Simulation summary

Crystal; System; Method; Remark; Intensity-weighted mean harmonic frequency [1/cm]
β-Si3N4(0001) with 6.0 NH2 and 6.0 NH per nm²; band of the symmetric N-C stretch of CH3 bonded to N (2 modes per cell) at the reacting site after the step N-H* + HfCp(NMe2)3 → N-Hf(C5H5)(NMe2)2* + HNMe2, 1.5 nm² cell; DFT (PBEsol); "such values missed their lab check in r2SCAN+rVV10; the product may have lower forms"; 964